Calculated properties

BiSb3S4Te2 [Cm] | HSE06+D3(BJ) (remark: doubtful: the cell and its end members may not have kept one structure) | energy of mixing ΔE_mix (reference states: Bi2S2Te and Sb2S2Te, both in space group R3m) -10.20 meV/atom